Calculated properties

Task: estimate the r2SCAN on r2SCAN+rVV10 geometries result for a surface Ti atom (bonded to 5 N, and to N of the adsorbate; level with the adsorbate-free surface's top heavy atom; one of 3 alike) beside intact adsorbed ZrCp(NMe2)3 on bare TiN(100) surface (coverage 0.86 per nm²).
Answer: ground-state q_Bader(Ti) 1.87 e, Bader charge on core-ionised Ti, counting the hole's positive charge 1.49 e and range of initial-state Ti 2p3/2 core-level shifts among like atoms (max − min) 0.24 eV